First-principles data

Within DFT (r2SCAN), H in an interstitial position in α-gallium nitride (charge +1, C3v symmetry, atom: the defect's H, with 1 N and 1 Ga as neighbours) is found to have an on-site force constant along the stiffest axis (all other atoms fixed) of 44.5 eV/Å², an on-site IFC (intermediate axis, other atoms fixed) of 1.22 eV/Å², a self-force constant along the softest principal axis with the rest of the lattice frozen of 1.21 eV/Å² and a harmonic ZPE(H) − ZPE(D) of 81 meV.
gaseous Rh(Me-amd)(C2H4)2 (name: (N,N'-dimethylacetamidinato)bis(ethylene)rhodium) was studied in ωB97M-V//ωB97X-D3(BJ), where its Rh 4d weight in the excess-electron MO of the relaxed anion equals 65 %, its N 2p weight in the excess-electron MO of the relaxed anion equals 12 %, its C 2p weight in the excess-electron MO of the relaxed anion equals 9 %, its Rh 5s weight in the excess-electron MO of the relaxed anion equals 5 %, its N 2s weight in the excess-electron MO of the relaxed anion equals 4 % and its RMS radius of the excess-electron orbital in the relaxed anion equals 1.6 Å.
Within rev-vdW-DF2, C in place of one Ru atom 4.2 Å below the Al/Ru-terminated RuAl(110) surface (C relaxes off the site) (remark: this method missed its lab check on pure metals) is found to have a substitutional defect formation energy (μ_C from gaseous CH₄ minus 2 H₂, μ_Ru from bulk solid Ru) of 3.90 eV.
The reaction 2 N(surface) + 3 H2O(g) → 3 O(surface) + 2 NH3(g) on initially bare β-Si₃N₄(10-10) after 1.5 substitutions per nm², each of 3 O for 2 N (periodic surface cell, 1.32 nm² in area) was studied in r2SCAN+rVV10 (remark: not checked against measurements; a rebuilt layer, which a real surface needn't reach), where its coverage-averaged reaction energy, 0 → this coverage equals -7.39 eV and its coverage-averaged reaction energy, 0.8 nm⁻² → this coverage equals -7.54 eV.
Mo(C6H6)2 adsorbed on a full inhibitor layer of bis(dimethylamino)dimethylsilane (bound by SiMe2(NMe2)2 + H* → SiC4H12N* + C2H7N; 1.8 per nm²), less one molecule per cell, on amorphous Al2O3 with 7.2 OH per nm² (1.11 nm² cell) was studied in transition-state theory on r2SCAN+rVV10 (remark: not checked against measurements; a structure isn't fully relaxed; one patch of a glass that a learned potential made; the slab has a lower form; with estimated vibrations), where its activation energy for molecular desorption from the Arrhenius equation at 250 °C equals 0.93 eV, its log10 of the pre-exponential factor for molecular desorption in s⁻¹ at 250 °C equals 16.4, its log10(k_des/s⁻¹) for molecular desorption at 150 °C equals 5.3, its log10(k_des/s⁻¹) for molecular desorption at 250 °C equals 7.5 and its log10(k_des/s⁻¹) for molecular desorption at 350 °C equals 8.9.
Within a collision-limit estimate on PBE0-D3(BJ) with Lindemann falloff, the gas-phase reaction Si(CH3)3(N(C(CH3)(NCH3))(CH3)) → Si(CH3)3(N(C(CH3)(N))(CH3)) + CH3 (remark: not checked against measurements) is found to have a log10 of the upper limit to the rate constant in s⁻¹ at 300 °C in 100 Pa of N₂ of -9.9.
An O atom (bonded to 1 Ga at 1.88 Å, 2 Zn at 1.95 to 2.05 Å and 1 In at 2.31 Å; 5.3 Å from the defect's centre; 6.9 Å into the amorphous In3GaZn2O8 from the interface) at an O vacancy with added 2 F (charge 0; 6.6 Å into the amorphous In3GaZn2O8 from the interface) in a stack of a-Al₂O₃/a-In₃GaZn₂O₈ stack was studied in r2SCAN ΔSCF on HSE06 geometries (remark: atoms' shifts narrowly missed their lab check; one small model of the interface; includes a wider rearrangement of the stack), where its XPS binding-energy shift of O 1s from the same atom's defect-free value equals 0.66 eV.
oxygen vacancy near the a-SiO₂/a-InGaZnO₄ interface (2-coordinated site (all Si) in amorphous SiO₂, 3.0 Å away from interface 2) was studied in TASK (remark: one site in one model; a metastable level in HSE06; the same calculation in HSE06 missed its lab check), where its (+1/0) charge transition level above the a-InGaZnO₄ VBM equals 1.76 eV.
Substitutional Sc in diamond cubic silicon (1×10²⁰ cm⁻³ of defects in the -1 charge state, neglecting phonon-carrier scattering) was studied in r2SCAN + T-matrix and Boltzmann transport (remark: this method missed its lab check on dopants that give free carriers; its structure depends on the supercell's size), where its lattice thermal conductivity at 300 K with a boundary scattering length of 20 nm equals 12.4 W/(m K), its lattice thermal conductivity at 300 K with a boundary scattering length of 100 nm equals 22.5 W/(m K) and its lattice thermal conductivity at 300 K with a boundary scattering length of 1000 nm equals 33.9 W/(m K).
the 180° domain boundary on (10-10) in wurtzite Ga₀.₈₃₃Y₀.₁₆₇N (IDB* boundary (zigzag), random-alloy model with 216 sites, one configuration only) was studied in HSE06 on r2SCAN+rVV10 geometries (remark: not checked against measurements), where its γ_DW equals 218 mJ/m² and its mean barrier for uniform one-step translation of the domain wall without kinks or nuclei equals 464 mJ/m².
the D513 Ni2Al3(11-20) / 3 O atoms per nm² / D513 Ni2Al3(11-20) junction (listed from the bottom up, close-packed rows parallel) was studied in DFT (r2SCAN) (remark: an idealized interface), where its shortest oxygen-aluminum distance equals 1.90 Å and its shortest oxygen-nickel distance equals 3.19 Å.
A Mn-on-Hf substitution in monoclinic hafnium oxide (space group P2₁/c) (most stable geometry for each charge state) was studied in hybrid DFT (HSE06) (remark: the supercell may bias an open shell's anisotropy; it may have changed its form; not checked against measurements), where its thermodynamic transition level ε(0/-1) relative to the valence band maximum under -2% biaxial strain in the (001) plane equals 2.234 eV.